Computed values

Compound  Space group  Method  Distance to the next valence band [eV]
KNaCl2  R-3m  r2SCAN+rVV10  0.00